Simulation summary

- NiInGe [Pnma]: r2SCAN mass density 8.10 g/cm^3, atomization energy per atom 3.77 eV per atom, DOS at the Fermi level 0.296 per eV per atom
- ZrTiVMn3 [P63mc]: r2SCAN mass density 6.42 g/cm^3, decomposition energy ΔEd (compound minus competing phases) 11 meV atom⁻¹, atomization energy per atom 4.28 eV per atom, DOS at the Fermi level 0.66 per eV per atom
- Y3Sc5Ni8 intermetallic [No. 221]: r2SCAN mass density 5.89 g/cm^3, atomization energy per atom 4.74 eV per atom, DOS at the Fermi level 0.639 per eV per atom
- lanthanum scandium nitride La2ScN3 [No. 12]: r2SCAN mass density 6.30 g/cm^3, decomposition energy ΔEd (compound minus competing phases) 81 meV atom⁻¹, atomization energy per atom 6.04 eV per atom
- barium ruthenium phosphide Ba3Ru2P4 [No. 39]: r2SCAN mass density 5.20 g/cm^3, decomposition energy ΔEd (compound minus competing phases) 24 meV atom⁻¹, atomization energy per atom 4.71 eV per atom, DOS at the Fermi level 0.20 per eV per atom
- Mg3 O2 Se1 [No. 63]: r²SCAN+rVV10 mass density 3.65 g/cm^3, decomposition energy ΔEd (compound minus competing phases) 76 meV atom⁻¹, atomization energy per atom 4.74 eV per atom
- Ge1 Si2 Te5 [No. 7]: r²SCAN+rVV10 mass density 5.00 g/cm^3, decomposition energy ΔEd (compound minus competing phases) 27 meV atom⁻¹, atomization energy per atom 3.33 eV per atom, DOS at the Fermi level 0.10 per eV per atom
- ordered ZnSn0.5Si0.5N2 [No. 7]: r²SCAN+rVV10 mass density 5.92 g/cm^3, decomposition energy ΔEd (compound minus competing phases) 11 meV atom⁻¹, atomization energy per atom 4.43 eV per atom
- Ir2VO7 [C2/c]: r²SCAN+rVV10 mass density 8.88 g/cm^3, decomposition energy ΔEd (compound minus competing phases) 118 meV atom⁻¹, atomization energy per atom 5.36 eV per atom, DOS at the Fermi level 0.27 per eV per atom
- B3 Ba1 C2 N1 [No. 63]: r2SCAN mass density 3.65 g/cm^3, decomposition energy ΔEd (compound minus competing phases) 6 meV atom⁻¹, atomization energy per atom 6.44 eV per atom, DOS at the Fermi level 0.03 per eV per atom
- titanium tin tungsten oxide TiSnWO7 [No. 5]: r²SCAN+rVV10 mass density 6.74 g/cm^3, decomposition energy ΔEd (compound minus competing phases) 35 meV atom⁻¹, atomization energy per atom 6.17 eV per atom
- Fe6Zn intermetallic [No. 166]: r2SCAN mass density 7.72 g/cm^3, decomposition energy ΔEd (compound minus competing phases) 113 meV atom⁻¹, atomization energy per atom 4.10 eV per atom, DOS at the Fermi level 0.72 per eV per atom